GGA-PBEsol gives the (010) surface of Hg2Zn2STe3 (Cm) (4.3 Å film) a surface formation energy of 0.17 J/m2. HSE predicts that the (100) Zn3Se2Te surface (I-4m2, No. 119) (6.1 Å film) has a surface formation energy of 0.34 J/m2. r²SCAN predicts that the (010) Sr4O3F2 surface (C2/m, No. 12) (5.4 Å film) has a surface formation energy of 1.13 J/m2. PET-OMAD-S (machine-learned potential) predicts that the (110) surface of V4Pt5Au (P4/mmm) (3.8 Å film) has a surface formation energy of 2.49 J/m2. r²SCAN+rVV10 predicts that the (10-10) PdNiGe surface (P-62m, No. 189) (10.8 Å film) (remark: doubtful: it includes the strain energy of another functional's geometry) has a surface formation energy of 1.92 J/m2. r²SCAN+SOC gives the (010) surface of Sc3Ta2NbC6 (C2/m) (4.8 Å film) (remark: doubtful: it includes the strain energy of another functional's geometry) a surface formation energy of 3.57 J/m2. PET-MAD-S 1.6 (machine-learned potential) predicts that the (10-10) SrIrRh2Ga4 surface (R-3m, No. 166) (4.8 Å film) (remark: doubtful: the cells may differ in a second way, such as a distortion that only some of them made, so their differences needn't come from the stated change) has a surface formation energy of 1.45 J/m2. LDA predicts that the (110) surface of MgCu2In (Fm-3m) (4.4 Å film) (remark: doubtful: it includes the strain energy of another functional's geometry) has a surface formation energy of 1.13 J/m2. optPBE-vdW predicts that the (001) FePt2Ni6 surface (C2/m, No. 12) (14.4 Å film) (remark: doubtful: it includes the strain energy of another functional's geometry) has a surface formation energy of 2.15 J/m2. GGA-PBEsol gives the (11-20) IrB3 surface (P-6m2, No. 187) (7.3 Å film) a surface formation energy of 2.27 J/m2. r²SCAN predicts that the (001) scandium digermanide surface (Cmcm, No. 63) (9.4 Å film) has a surface formation energy of 1.19 J/m2. r²SCAN+rVV10 gives the (10-10) TiTaAl surface (P6_3/mmc, No. 194) (3.9 Å film) a surface formation energy of 2.66 J/m2. HSE12 gives the (010) Mg3LaY2Ir3 surface (Amm2, No. 38) (6.3 Å film) (remark: doubtful: it includes the strain energy of another functional's geometry) a surface formation energy of 1.32 J/m2. r²SCAN predicts that the (110) surface of TiNi2Al (Fm-3m) (8.2 Å film) has a surface formation energy of 1.99 J/m2. r²SCAN gives the (100) NpCu2Ge2 surface (I4/mmm, No. 139) (6.0 Å film) (remark: doubtful: the cells may be in different spin or electronic states, so their differences needn't come from the stated change) a surface formation energy of 1.33 J/m2. MACE-MPA-0 (machine-learned potential) gives the (010) TiCo2NiSi2 surface (P2_1/m, No. 11) (7.3 Å film) a surface formation energy of 2.40 J/m2. SCAN+rVV10 gives the (100) Sc2Cu2In surface (P4/mbm, No. 127) (14.3 Å film) (remark: doubtful: it includes the strain energy of another functional's geometry) a surface formation energy of 1.76 J/m2. WC predicts that the (11-20) Co3Al surface (P-6m2, No. 187) (7.7 Å film) (remark: doubtful: it includes the strain energy of another functional's geometry) has a surface formation energy of 2.67 J/m2. r²SCAN predicts that the (100) surface of Pd4Au4Ag (I4/mmm) (16.9 Å film) has a surface formation energy of 1.47 J/m2. LDA gives the (100) LaZnNiGe2 surface (I-4m2, No. 119) (4.1 Å film) (remark: doubtful: it includes the strain energy of another functional's geometry) a surface formation energy of 1.42 J/m2. PET-MAD-S 1.6 (machine-learned potential) predicts that the (010) lithium monophosphide surface (P2_1/c, No. 14) (12.3 Å film) has a surface formation energy of 0.76 J/m2. r²SCAN+SOC predicts that the (10-10) Sc2SnN surface (P6_3/mmc, No. 194) (14.1 Å film) (remark: doubtful: the cell's symmetry or starting geometry may have kept it from a lower structure) has a surface formation energy of 1.85 J/m2. HSE predicts that the (110) MgYNiCu surface (F-43m, No. 216) (4.6 Å film) (remark: doubtful: it includes the strain energy of another functional's geometry) has a surface formation energy of 0.97 J/m2. HSE predicts that the (11-20) NaAg2TlSe2 surface (P-3m1, No. 164) (11.1 Å film) has a surface formation energy of 0.29 J/m2. r²SCAN predicts that the (110) surface of MnSn4Te5 (I4) (6.9 Å film) (remark: not the ground state) has a surface formation energy of 0.21 J/m2. GGA-PBEsol predicts that the (100) V2Pd5 surface (C2/c, No. 15) (12.1 Å film) has a surface formation energy of 2.04 J/m2. PET-OMat-S (machine-learned potential) gives the (10-11) CaPt6B2 surface (P6/mmm, No. 191) (10.8 Å film) a surface formation energy of 1.47 J/m2. r²SCAN gives the (110) CaYS2 surface (P4/mmm, No. 123) (5.5 Å film) a surface formation energy of 0.62 J/m2. r²SCAN+SOC gives the (010) surface of Au2SnBi2 (P21/m) (8.6 Å film) (remark: doubtful: it includes the strain energy of another functional's geometry) a surface formation energy of 0.35 J/m2. MACE-MPA-0 (machine-learned potential) gives the (100) FeIr2 surface (C2/m, No. 12) (14.0 Å film) (remark: not the ground state) a surface formation energy of 2.85 J/m2. LDA gives the (11-20) surface of CaZrNi2Sb2 (R3m) (6.5 Å film) (remark: doubtful: it includes the strain energy of another functional's geometry) a surface formation energy of 1.53 J/m2. MACE-MPA-0 (machine-learned potential) predicts that the (100) AlSiP3 surface (Pnma, No. 62) (11.7 Å film) (remark: doubtful: the cells may differ in a second way, such as a distortion that only some of them made, so their differences needn't come from the stated change) has a surface formation energy of 0.55 J/m2.